Relaxed structures from a DFT study of the reaction O-Si(SiCl3)(OH)2* + H2O → O-Si(OH)3* + SiHCl3 (co-reactant's ligand exchange; following O-H* + Si2Cl6 → O-Si(SiCl3)Cl2* + HCl and then O-Si(SiCl3)Cl2* + H2O → O-Si(SiCl3)Cl(OH)* + HCl and then O-Si(SiCl3)Cl(OH)* + H2O → O-Si(SiCl3)(OH)2* + HCl; the grafted Si is bonded to one O of the surface; SiCl3 = trichlorosilyl) on α-cristobalite SiO2(101) with 4.9 single silanols per nm²

They can include metastable forms, forms that only their symmetry keeps from distorting, and reference structures, such as a clean host or a free molecule. Many lattices were held, and may come from another functional. Learned potentials proposed many of the starting structures, and made any amorphous part.

A slab (3 Cl, 19 H, 67 O and 34 Si atoms), relaxed in r2SCAN+rVV10 with the first 40 atoms held:
123
Lattice="12.8567 0 0 -2.0524 12.6918 0 0 0 25" pbc="T T F"
H 7.08 2.814 6
H 3.353 5.987 6
H -0.375 9.16 6
H 8.755 12.333 6
H 1.73 0.184 6.474
H 10.859 3.357 6.474
H 7.132 6.53 6.474
H 3.405 9.703 6.474
O 5.86 1.102 7.332
O 2.133 4.275 7.332
O 11.262 7.448 7.332
O 7.535 10.621 7.332
Si 6.589 2.542 7.355
Si 2.862 5.715 7.355
Si -0.866 8.888 7.355
Si 8.264 12.061 7.355
Si 2.254 0.294 7.843
O 9.266 0.518 7.774
Si 11.383 3.467 7.843
O 5.539 3.691 7.774
Si 7.656 6.64 7.843
O 1.812 6.864 7.774
Si 3.929 9.813 7.843
O 10.942 10.037 7.774
O 0 2.816 7.898
O 9.129 5.989 7.898
O 5.402 9.162 7.898
O 1.675 12.335 7.898
Si 5.232 0.017 8.345
O 2.383 1.84 8.29
Si 1.505 3.19 8.345
O 11.512 5.013 8.29
Si 10.634 6.363 8.345
O 7.785 8.186 8.29
Si 6.907 9.536 8.345
O 4.058 11.358 8.29
O 7.806 2.577 8.414
O 4.078 5.75 8.414
O 0.351 8.923 8.414
O 9.48 12.096 8.414
Si 9.108 1.722 8.842
Si 1.645 8.063 8.846
Si 10.781 11.24 8.849
O 10.408 2.681 8.866
Si 5.378 4.891 8.85
O 6.68 5.85 8.867
O 2.955 9.013 8.87
O -0.772 12.194 8.867
O 5.254 0.628 9.843
O 1.577 3.851 9.812
O 10.645 7.012 9.829
O 6.912 10.132 9.847
O 8.938 1.129 10.33
O 5.209 4.289 10.34
O 1.391 7.459 10.32
O 10.584 10.673 10.347
O 0.192 2.147 11.222
Si 4.686 0.389 11.338
Si 0.959 3.571 11.268
O 9.281 5.374 11.334
Si 10.072 6.784 11.317
Si 6.348 9.94 11.345
O 1.908 11.638 11.386
O 5.594 8.519 11.475
O -0.095 4.742 11.62
O 3.639 1.565 11.702
O 9.072 7.976 11.739
O 5.342 11.153 11.693
Si 9.528 1.346 11.82
O 3.485 6.929 11.818
Si 2.013 7.59 11.806
Si -1.661 10.859 11.837
Si 5.755 4.473 11.852
O -0.203 10.186 11.93
O 10.992 0.692 11.981
O 7.231 3.825 12.026
O 9.67 2.916 12.186
O 5.891 6.034 12.242
O 2.172 9.139 12.233
O -1.518 12.416 12.246
Si 12.524 1.081 12.325
Si 8.757 4.239 12.35
O 5.899 0.471 12.408
O 2.128 3.589 12.38
O 11.286 6.78 12.387
Si 4.945 7.34 12.379
O 7.578 10.033 12.394
Si 1.316 10.507 12.384
O 8.506 0.627 12.831
Si 3.445 2.742 12.805
O 4.744 3.702 12.844
Si -0.28 5.876 12.762
O 1.04 6.805 12.837
Si 8.879 9.177 12.811
Si 5.177 12.334 12.793
O 10.196 10.106 12.859
O -0.103 1.686 13.82
O 8.965 4.852 13.854
O 4.746 7.771 13.924
O 1.391 10.994 13.925
H -0.351 2.602 13.994
O -0.549 5.149 14.195
O 3.258 2.148 14.301
O 8.531 8.644 14.311
O 5.057 11.725 14.268
H 5.443 8.244 14.431
H 2.373 1.834 14.524
H 11.38 5.131 14.457
H 2.048 10.511 14.48
H 8.485 4.425 14.569
H 9.192 8.12 14.773
H 3.572 8.979 14.898
H 2.012 12.34 15.166
O 3.413 9.85 15.308
H 6.894 9.705 15.362
O 5.951 9.525 15.456
Si 4.799 10.713 15.494
H 4.774 0.896 15.661
O 2.644 12.643 15.836
Cl 7.206 1.221 17.198
Si 4.989 11.889 17.491
Cl 6.785 11.308 18.314
Cl 3.539 11.496 18.854

A slab (3 Cl, 19 H, 67 O and 34 Si atoms), relaxed in r2SCAN+rVV10 with the first 40 atoms held:
123
Lattice="12.8567 0 0 -2.0524 12.6918 0 0 0 25" pbc="T T F"
H 7.08 2.814 6
H 3.353 5.987 6
H -0.375 9.16 6
H 8.755 12.333 6
H 1.73 0.184 6.474
H 10.859 3.357 6.474
H 7.132 6.53 6.474
H 3.405 9.703 6.474
O 5.86 1.102 7.332
O 2.133 4.275 7.332
O 11.262 7.448 7.332
O 7.535 10.621 7.332
Si 6.589 2.542 7.355
Si 2.862 5.715 7.355
Si -0.866 8.888 7.355
Si 8.264 12.061 7.355
Si 2.254 0.294 7.843
O 9.266 0.518 7.774
Si 11.383 3.467 7.843
O 5.539 3.691 7.774
Si 7.656 6.64 7.843
O 1.812 6.864 7.774
Si 3.929 9.813 7.843
O 10.942 10.037 7.774
O 0 2.816 7.898
O 9.129 5.989 7.898
O 5.402 9.162 7.898
O 1.675 12.335 7.898
Si 5.232 0.017 8.345
O 2.383 1.84 8.29
Si 1.505 3.19 8.345
O 11.512 5.013 8.29
Si 10.634 6.363 8.345
O 7.785 8.186 8.29
Si 6.907 9.536 8.345
O 4.058 11.358 8.29
O 7.806 2.577 8.414
O 4.078 5.75 8.414
O 0.351 8.923 8.414
O 9.48 12.096 8.414
Si 9.108 1.722 8.843
O 10.408 2.679 8.865
Si 5.38 4.893 8.853
O 6.681 5.85 8.864
Si 1.65 8.064 8.852
O 2.953 9.019 8.867
Si 10.776 11.238 8.852
O -0.773 12.189 8.866
O 5.246 0.619 9.847
O 1.549 3.838 9.818
O 10.668 7.007 9.822
O 6.916 10.171 9.828
O 8.921 1.146 10.336
O 1.452 7.466 10.34
O 10.533 10.676 10.344
O 5.214 4.318 10.355
O 0.116 2.162 11.24
Si 4.615 0.405 11.32
Si 0.894 3.584 11.263
O 9.217 5.369 11.267
Si 10.018 6.777 11.274
O 5.503 8.534 11.314
Si 6.286 9.954 11.295
O 1.752 11.697 11.346
O 3.617 1.633 11.645
O -0.138 4.784 11.587
O 9.007 7.984 11.61
O 5.285 11.169 11.642
Si 9.453 1.364 11.846
Si 5.709 4.524 11.884
Si 1.957 7.659 11.866
Si 11.08 10.849 11.859
O 10.916 0.718 12.044
O -0.316 10.182 11.966
O 7.176 3.882 12.126
O 3.434 7.039 12.068
O 9.59 2.933 12.223
O 5.84 6.093 12.255
O 2.074 9.221 12.25
O -1.622 12.408 12.266
O 5.792 0.421 12.434
Si 12.457 1.096 12.353
O 2.054 3.605 12.386
Si 8.723 4.287 12.358
O 11.185 6.771 12.393
Si 4.96 7.442 12.381
O 7.47 9.978 12.392
Si 1.196 10.576 12.377
Si -0.354 5.896 12.749
O 8.401 0.639 12.821
Si 3.384 2.768 12.781
O 4.66 3.76 12.845
O 0.933 6.867 12.838
Si 8.774 9.104 12.763
Si 5.102 12.307 12.785
O 10.06 10.079 12.853
O -0.123 1.704 13.839
O 9.019 4.983 13.813
O 5.057 8.057 13.896
O 1.297 11.13 13.895
H -0.362 2.622 14.017
O -0.606 5.132 14.165
H 5.951 8.21 14.237
O 8.407 8.383 14.175
O 5.014 11.626 14.233
O 3.194 2.11 14.253
H 11.324 5.134 14.439
H 8.842 7.547 14.376
H 2.299 1.809 14.456
H 1.816 10.546 14.488
H 8.666 4.514 14.582
H 5.642 2.248 14.917
H 3.792 9.222 14.865
H 2.312 12.633 15.201
O 3.299 9.932 15.314
Si 4.113 11.339 15.546
Cl 6.159 4.988 15.658
O 3.024 12.501 15.841
Cl 8.294 2.501 15.975
Si 6.297 2.976 15.993
O 5.16 11.284 16.781
H 4.789 11.239 17.664
Cl 5.529 2.564 17.813

A slab (3 Cl, 19 H, 67 O and 34 Si atoms), relaxed in r2SCAN+rVV10 with the first 40 atoms held:
123
Lattice="12.8567 0 0 -2.0524 12.6918 0 0 0 25" pbc="T T F"
H 7.08 2.814 6
H 3.353 5.987 6
H -0.375 9.16 6
H 8.755 12.333 6
H 1.73 0.184 6.474
H 10.859 3.357 6.474
H 7.132 6.53 6.474
H 3.405 9.703 6.474
O 5.86 1.102 7.332
O 2.133 4.275 7.332
O 11.262 7.448 7.332
O 7.535 10.621 7.332
Si 6.589 2.542 7.355
Si 2.862 5.715 7.355
Si -0.866 8.888 7.355
Si 8.264 12.061 7.355
Si 2.254 0.294 7.843
O 9.266 0.518 7.774
Si 11.383 3.467 7.843
O 5.539 3.691 7.774
Si 7.656 6.64 7.843
O 1.812 6.864 7.774
Si 3.929 9.813 7.843
O 10.942 10.037 7.774
O 0 2.816 7.898
O 9.129 5.989 7.898
O 5.402 9.162 7.898
O 1.675 12.335 7.898
Si 5.232 0.017 8.345
O 2.383 1.84 8.29
Si 1.505 3.19 8.345
O 11.512 5.013 8.29
Si 10.634 6.363 8.345
O 7.785 8.186 8.29
Si 6.907 9.536 8.345
O 4.058 11.358 8.29
O 7.806 2.577 8.414
O 4.078 5.75 8.414
O 0.351 8.923 8.414
O 9.48 12.096 8.414
Si 9.112 1.724 8.848
Si 1.643 8.06 8.846
Si 10.78 11.24 8.848
O 10.411 2.68 8.864
Si 5.377 4.891 8.861
O 6.679 5.85 8.864
O 2.951 9.017 8.872
O -0.768 12.188 8.868
O 1.567 3.872 9.799
O 10.656 7.03 9.816
O 6.921 10.134 9.843
O 5.232 0.605 9.856
O 1.371 7.452 10.313
O 10.563 10.676 10.346
O 8.967 1.154 10.352
O 5.215 4.313 10.364
O 0.281 2.082 11.177
Si 0.947 3.556 11.245
O 9.249 5.339 11.217
Si 10.04 6.748 11.276
Si 6.335 9.925 11.33
Si 4.682 0.41 11.36
O 5.549 8.526 11.44
O 1.893 11.665 11.49
O -0.159 4.677 11.604
O 3.65 1.589 11.733
O 9.018 7.929 11.695
O 5.337 11.155 11.657
O 3.446 6.927 11.827
Si 1.967 7.56 11.81
Si -1.707 10.836 11.844
Si 9.542 1.389 11.851
Si 5.727 4.519 11.894
O -0.241 10.165 11.933
O 11.019 0.781 12.048
O 7.206 3.897 12.098
O 9.627 2.95 12.239
O 2.107 9.114 12.246
Si 12.571 1.099 12.342
O 2.119 3.648 12.347
O 5.84 6.079 12.29
O -1.547 12.381 12.284
O 5.918 0.489 12.411
Si 8.744 4.298 12.359
O 11.233 6.74 12.368
Si 4.891 7.389 12.402
O 7.558 10.008 12.391
Si 1.273 10.481 12.386
Si -0.345 5.82 12.738
O 8.535 0.594 12.83
Si 3.4 2.781 12.818
O 0.969 6.767 12.812
Si 8.844 9.11 12.786
O 10.156 10.047 12.845
Si 5.196 12.325 12.757
O 4.711 3.726 12.87
O -0.066 1.838 13.777
O 8.944 4.987 13.822
O 4.66 7.88 13.907
O 1.352 10.958 13.958
H 0.839 1.822 14.133
H 9.843 4.943 14.181
O -0.721 5.122 14.16
O 4.983 11.702 14.23
O 2.961 2.193 14.258
H -0.382 4.231 14.312
O 8.531 8.501 14.27
H 8.618 7.547 14.388
H 5.255 8.44 14.441
H 1.344 10.234 14.593
H 3.564 1.59 14.751
H 2.126 12.284 14.844
H 5.423 0.468 14.85
H 7.077 9.384 15.156
O 4.604 0.323 15.342
Cl 9.036 11.951 15.263
O 6.158 9.578 15.419
Si 5.6 11.099 15.617
Cl 8.996 1.759 15.965
Si 7.356 12.476 16.309
H 3.683 11.693 16.557
O 4.378 11.026 16.675
Cl 7.748 12.242 18.295

A slab (3 Cl, 19 H, 67 O and 34 Si atoms), relaxed in r2SCAN+rVV10 with the first 40 atoms held:
123
Lattice="12.8567 0 0 -2.0524 12.6918 0 0 0 25" pbc="T T F"
H 7.08 2.814 6
H 3.353 5.987 6
H -0.375 9.16 6
H 8.755 12.333 6
H 1.73 0.184 6.474
H 10.859 3.357 6.474
H 7.132 6.53 6.474
H 3.405 9.703 6.474
O 5.86 1.102 7.332
O 2.133 4.275 7.332
O 11.262 7.448 7.332
O 7.535 10.621 7.332
Si 6.589 2.542 7.355
Si 2.862 5.715 7.355
Si -0.866 8.888 7.355
Si 8.264 12.061 7.355
Si 2.254 0.294 7.843
O 9.266 0.518 7.774
Si 11.383 3.467 7.843
O 5.539 3.691 7.774
Si 7.656 6.64 7.843
O 1.812 6.864 7.774
Si 3.929 9.813 7.843
O 10.942 10.037 7.774
O 0 2.816 7.898
O 9.129 5.989 7.898
O 5.402 9.162 7.898
O 1.675 12.335 7.898
Si 5.232 0.017 8.345
O 2.383 1.84 8.29
Si 1.505 3.19 8.345
O 11.512 5.013 8.29
Si 10.634 6.363 8.345
O 7.785 8.186 8.29
Si 6.907 9.536 8.345
O 4.058 11.358 8.29
O 7.806 2.577 8.414
O 4.078 5.75 8.414
O 0.351 8.923 8.414
O 9.48 12.096 8.414
Si 9.112 1.722 8.849
Si 1.644 8.063 8.844
Si 10.782 11.239 8.85
O 10.409 2.681 8.864
Si 5.378 4.889 8.856
O 6.677 5.852 8.865
O 2.954 9.014 8.872
O -0.771 12.192 8.866
O 5.235 0.624 9.849
O 1.548 3.882 9.792
O 10.66 7.028 9.817
O 6.902 10.134 9.848
O 8.974 1.139 10.349
O 5.214 4.287 10.348
O 1.377 7.461 10.316
O 10.593 10.665 10.347
O 0.232 2.122 11.193
Si 0.925 3.584 11.241
O 9.227 5.364 11.223
Si 4.662 0.407 11.345
Si 10.031 6.766 11.275
Si 6.331 9.935 11.343
O 1.876 11.657 11.413
O 5.54 8.531 11.455
O -0.164 4.722 11.599
O 3.628 1.584 11.732
O 9.026 7.964 11.679
O 5.332 11.154 11.705
Si 1.96 7.585 11.815
Si 9.532 1.39 11.851
Si 5.731 4.485 11.875
O 3.434 6.931 11.858
Si -1.69 10.855 11.851
O -0.228 10.189 11.994
O 11.001 0.768 12.085
O 7.21 3.873 12.091
O 9.641 2.959 12.2
O 5.853 6.056 12.235
O 2.137 9.136 12.246
O -1.537 12.411 12.247
Si 12.556 1.111 12.35
O 2.115 3.678 12.32
Si 8.745 4.295 12.348
O 5.885 0.477 12.413
O 11.214 6.759 12.379
Si 4.905 7.353 12.369
O 7.552 10.012 12.401
Si 1.299 10.512 12.401
Si -0.353 5.853 12.744
O 8.498 0.636 12.835
Si 3.376 2.788 12.806
O 0.957 6.806 12.818
Si 8.854 9.13 12.786
O 10.145 10.095 12.846
Si 5.173 12.346 12.785
O 4.704 3.717 12.857
O -0.073 1.815 13.798
O 8.947 4.958 13.822
O 4.744 7.801 13.92
O 1.452 10.999 13.947
H 0.845 1.83 14.127
O 2.903 2.238 14.244
H 9.848 4.917 14.176
O -0.721 5.151 14.164
H -0.341 4.282 14.341
O 8.546 8.525 14.266
O 4.994 11.762 14.281
H 8.77 7.605 14.441
H 5.491 8.206 14.406
H 2.055 10.453 14.5
H 3.504 1.631 14.756
H 2.074 12.422 14.787
H 3.644 8.951 14.851
H 5.365 0.634 14.987
O 4.485 0.456 15.339
H 6.998 9.707 15.301
O 3.487 9.803 15.311
O 6.053 9.552 15.42
Si 4.864 10.678 15.478
Cl 7.236 1.18 17.062
Si 4.886 11.892 17.477
Cl 6.473 11.254 18.592
Cl 3.188 11.656 18.562

A slab (3 Cl, 19 H, 67 O and 34 Si atoms), relaxed in r2SCAN+rVV10 with the first 40 atoms held:
123
Lattice="12.8567 0 0 -2.0524 12.6918 0 0 0 25" pbc="T T F"
H 7.08 2.814 6
H 3.353 5.987 6
H -0.375 9.16 6
H 8.755 12.333 6
H 1.73 0.184 6.474
H 10.859 3.357 6.474
H 7.132 6.53 6.474
H 3.405 9.703 6.474
O 5.86 1.102 7.332
O 2.133 4.275 7.332
O 11.262 7.448 7.332
O 7.535 10.621 7.332
Si 6.589 2.542 7.355
Si 2.862 5.715 7.355
Si -0.866 8.888 7.355
Si 8.264 12.061 7.355
Si 2.254 0.294 7.843
O 9.266 0.518 7.774
Si 11.383 3.467 7.843
O 5.539 3.691 7.774
Si 7.656 6.64 7.843
O 1.812 6.864 7.774
Si 3.929 9.813 7.843
O 10.942 10.037 7.774
O 0 2.816 7.898
O 9.129 5.989 7.898
O 5.402 9.162 7.898
O 1.675 12.335 7.898
Si 5.232 0.017 8.345
O 2.383 1.84 8.29
Si 1.505 3.19 8.345
O 11.512 5.013 8.29
Si 10.634 6.363 8.345
O 7.785 8.186 8.29
Si 6.907 9.536 8.345
O 4.058 11.358 8.29
O 7.806 2.577 8.414
O 4.078 5.75 8.414
O 0.351 8.923 8.414
O 9.48 12.096 8.414
Si 9.11 1.722 8.848
Si 10.78 11.237 8.85
O 10.41 2.679 8.866
Si 5.379 4.892 8.855
O 6.679 5.851 8.865
Si 1.647 8.065 8.85
O 2.955 9.016 8.869
O -0.773 12.192 8.868
O 5.239 0.643 9.831
O 1.548 3.846 9.817
O 10.678 7.022 9.814
O 6.894 10.153 9.841
O 1.413 7.483 10.338
O 10.566 10.66 10.343
O 8.957 1.147 10.352
O 5.206 4.309 10.353
O 0.158 2.14 11.227
O 9.218 5.363 11.208
Si 4.634 0.408 11.307
Si 0.904 3.578 11.265
Si 10.019 6.77 11.257
Si 6.299 9.944 11.326
O 5.504 8.538 11.398
O 1.839 11.665 11.353
O -0.148 4.751 11.611
O 9.015 7.983 11.604
O 3.599 1.598 11.66
O 5.305 11.166 11.697
Si 9.489 1.393 11.862
Si 5.71 4.512 11.881
Si 1.946 7.641 11.856
Si -1.732 10.846 11.852
O 3.415 6.986 11.982
O -0.265 10.198 11.991
O 10.948 0.754 12.128
O 7.188 3.901 12.103
O 9.602 2.961 12.219
O -1.589 12.407 12.245
Si 8.726 4.314 12.348
O 5.823 6.078 12.261
O 2.101 9.191 12.285
O 5.852 0.511 12.369
Si 12.507 1.103 12.368
O 2.068 3.614 12.386
O 11.183 6.767 12.379
Si 4.916 7.406 12.399
O 7.509 9.979 12.397
Si 1.256 10.571 12.407
Si -0.371 5.885 12.749
O 8.47 0.617 12.849
Si 3.382 2.754 12.777
O 4.673 3.725 12.842
O 0.921 6.855 12.834
Si 8.814 9.093 12.766
Si 5.109 12.356 12.779
O 10.086 10.102 12.851
O -0.127 1.765 13.837
O 8.936 5.002 13.81
O 4.863 7.935 13.933
O 1.365 11.168 13.902
H 0.777 1.732 14.185
O 2.998 2.114 14.221
H 9.837 4.962 14.165
O -0.75 5.184 14.169
O 8.551 8.395 14.202
H 8.726 7.451 14.294
O 4.896 11.79 14.261
H 7.834 12.104 14.311
H -0.324 4.347 14.387
H 5.63 8.319 14.395
H 1.959 10.696 14.516
H 3.585 1.468 14.631
H 3.596 8.998 14.845
H 9.014 11.276 14.835
O 8.1 11.513 15.028
O 3.398 9.829 15.321
H 6.887 10.274 15.444
Si 4.719 10.775 15.511
O 6.03 9.821 15.625
Cl 4.5 0.413 16.899
Cl 7.734 0.992 17.349
Si 4.27 12.215 17.279
Cl 4.152 11.314 19.098

A slab (3 Cl, 19 H, 67 O and 34 Si atoms), relaxed in r2SCAN+rVV10 with the first 40 atoms held:
123
Lattice="12.8567 0 0 -2.0524 12.6918 0 0 0 25" pbc="T T F"
H 7.08 2.814 6
H 3.353 5.987 6
H -0.375 9.16 6
H 8.755 12.333 6
H 1.73 0.184 6.474
H 10.859 3.357 6.474
H 7.132 6.53 6.474
H 3.405 9.703 6.474
O 5.86 1.102 7.332
O 2.133 4.275 7.332
O 11.262 7.448 7.332
O 7.535 10.621 7.332
Si 6.589 2.542 7.355
Si 2.862 5.715 7.355
Si -0.866 8.888 7.355
Si 8.264 12.061 7.355
Si 2.254 0.294 7.843
O 9.266 0.518 7.774
Si 11.383 3.467 7.843
O 5.539 3.691 7.774
Si 7.656 6.64 7.843
O 1.812 6.864 7.774
Si 3.929 9.813 7.843
O 10.942 10.037 7.774
O 0 2.816 7.898
O 9.129 5.989 7.898
O 5.402 9.162 7.898
O 1.675 12.335 7.898
Si 5.232 0.017 8.345
O 2.383 1.84 8.29
Si 1.505 3.19 8.345
O 11.512 5.013 8.29
Si 10.634 6.363 8.345
O 7.785 8.186 8.29
Si 6.907 9.536 8.345
O 4.058 11.358 8.29
O 7.806 2.577 8.414
O 4.078 5.75 8.414
O 0.351 8.923 8.414
O 9.48 12.096 8.414
Si 9.11 1.721 8.844
Si 5.377 4.891 8.848
Si 1.645 8.064 8.848
Si 10.782 11.239 8.849
O 10.407 2.682 8.865
O 6.679 5.849 8.869
O 2.956 9.013 8.87
O -0.773 12.195 8.865
O 5.266 0.625 9.844
O 1.567 3.853 9.812
O 10.617 7.025 9.825
O 6.919 10.142 9.841
O 8.957 1.132 10.338
O 5.191 4.28 10.333
O 1.39 7.475 10.329
O 10.596 10.655 10.34
O 0.179 2.131 11.19
Si 4.671 0.366 11.323
Si 0.929 3.561 11.258
O 9.236 5.374 11.295
Si 10.03 6.789 11.309
Si 6.325 9.932 11.325
O 1.872 11.625 11.338
O 5.526 8.525 11.387
O -0.123 4.729 11.617
O 3.635 1.555 11.679
O 5.322 11.153 11.668
Si 9.513 1.362 11.84
Si 5.718 4.466 11.85
Si 1.971 7.607 11.831
O 9.024 7.964 11.771
Si -1.683 10.858 11.841
O 3.447 6.952 11.88
O 7.195 3.838 12.05
O -0.227 10.186 11.991
O 10.977 0.726 12.058
O 9.64 2.937 12.189
O 5.862 6.035 12.22
O -1.522 12.423 12.207
Si 12.525 1.089 12.328
Si 8.724 4.252 12.337
Si 4.938 7.357 12.339
O 2.14 9.15 12.277
O 5.859 0.435 12.425
O 2.096 3.581 12.377
O 11.248 6.774 12.369
O 7.523 9.991 12.403
Si 1.3 10.534 12.399
O 8.468 0.634 12.824
Si 3.405 2.72 12.78
O 4.695 3.701 12.839
Si -0.331 5.866 12.751
O 0.983 6.809 12.836
O 10.134 10.146 12.843
Si 5.16 12.316 12.783
Si 8.852 9.171 12.852
O -0.134 1.771 13.795
O 8.831 4.838 13.869
O 4.929 7.837 13.895
O 1.442 11.123 13.897
H 0.754 1.698 14.174
O 3.031 2.096 14.233
H 9.733 4.973 14.198
O -0.727 5.167 14.168
O 5.06 11.68 14.252
H -0.347 4.299 14.352
O 8.668 8.699 14.382
H 5.618 7.418 14.452
H 2.036 10.633 14.495
H 3.595 1.412 14.614
H 8.103 7.936 14.621
H 7.597 5.862 14.711
H 3.781 8.929 14.819
O 7.094 6.603 15.114
O 3.532 9.746 15.3
H 6.957 9.907 15.364
Si 4.824 10.72 15.531
O 6.147 9.85 15.888
H 7.118 6.468 16.067
Cl 4.443 0.295 16.854
Si 4.236 12.162 17.259
Cl 7.635 1.004 17.377
Cl 4.118 11.256 19.08

A slab (3 Cl, 17 H, 66 O and 34 Si atoms), relaxed in r2SCAN+rVV10 with the first 40 atoms held:
120
Lattice="12.8567 0 0 -2.0524 12.6918 0 0 0 25" pbc="T T F"
H 7.08 2.814 6
H 3.353 5.987 6
H -0.375 9.16 6
H 8.755 12.333 6
H 1.73 0.184 6.474
H 10.859 3.357 6.474
H 7.132 6.53 6.474
H 3.405 9.703 6.474
O 5.86 1.102 7.332
O 2.133 4.275 7.332
O 11.262 7.448 7.332
O 7.535 10.621 7.332
Si 6.589 2.542 7.355
Si 2.862 5.715 7.355
Si -0.866 8.888 7.355
Si 8.264 12.061 7.355
Si 2.254 0.294 7.843
O 9.266 0.518 7.774
Si 11.383 3.467 7.843
O 5.539 3.691 7.774
Si 7.656 6.64 7.843
O 1.812 6.864 7.774
Si 3.929 9.813 7.843
O 10.942 10.037 7.774
O 0 2.816 7.898
O 9.129 5.989 7.898
O 5.402 9.162 7.898
O 1.675 12.335 7.898
Si 5.232 0.017 8.345
O 2.383 1.84 8.29
Si 1.505 3.19 8.345
O 11.512 5.013 8.29
Si 10.634 6.363 8.345
O 7.785 8.186 8.29
Si 6.907 9.536 8.345
O 4.058 11.358 8.29
O 7.806 2.577 8.414
O 4.078 5.75 8.414
O 0.351 8.923 8.414
O 9.48 12.096 8.414
Si 9.11 1.724 8.847
Si 1.645 8.066 8.845
O 10.409 2.68 8.865
Si 5.373 4.89 8.851
O 6.678 5.846 8.869
O 2.957 9.013 8.87
Si 10.781 11.239 8.85
O -0.771 12.192 8.866
O 5.287 0.635 9.836
O 1.564 3.851 9.812
O 10.653 6.991 9.838
O 6.908 10.127 9.85
O 8.955 1.151 10.348
O 5.154 4.286 10.333
O 1.382 7.491 10.327
O 10.585 10.669 10.349
O 0.196 2.108 11.186
Si 4.677 0.344 11.3
Si 0.936 3.547 11.26
O 9.231 5.359 11.304
Si 10.07 6.743 11.322
Si 6.349 9.905 11.345
O 1.899 11.592 11.274
O 5.612 8.472 11.463
O -0.12 4.705 11.635
O 3.616 1.506 11.658
O 9.078 7.953 11.73
O 5.322 11.099 11.709
Si 5.704 4.429 11.847
O 3.453 6.951 11.83
Si 1.979 7.61 11.822
Si -1.68 10.854 11.847
Si 9.5 1.369 11.857
O 7.184 3.789 11.957
O -0.216 10.194 11.965
O 10.97 0.74 12.066
O -1.545 12.412 12.25
Si 12.52 1.093 12.336
O 9.603 2.929 12.268
Si 8.683 4.257 12.347
O 5.831 5.984 12.271
O 2.147 9.152 12.292
O 5.853 0.403 12.415
O 2.114 3.559 12.367
O 11.263 6.719 12.41
Si 4.927 7.317 12.371
O 7.574 10.009 12.398
Si 1.312 10.539 12.363
O 8.465 0.602 12.824
Si 3.4 2.668 12.767
O 4.706 3.623 12.834
Si -0.288 5.834 12.79
O 0.996 6.822 12.826
Si 8.874 9.14 12.807
Si 5.153 12.294 12.789
O 10.172 10.096 12.86
O -0.147 1.801 13.793
O 8.771 4.953 13.814
O 1.444 11.197 13.838
O 4.736 7.783 13.915
H 0.753 1.779 14.154
O 3.016 2.002 14.202
O -0.482 5.144 14.238
H -0.461 4.18 14.268
O 8.515 8.582 14.296
O 5.038 11.695 14.28
H 3.443 1.17 14.438
H 5.474 8.136 14.444
H 2.024 10.721 14.463
H 8.717 4.392 14.591
H 8.982 7.805 14.617
H 3.534 8.963 14.781
H 6.93 9.679 15.288
O 3.417 9.8 15.274
O 6.01 9.524 15.544
Si 4.809 10.634 15.471
Cl 5.016 0.506 17.054
Si 4.568 11.958 17.361
Cl 8.286 0.428 17.595
Cl 4.257 10.903 19.072
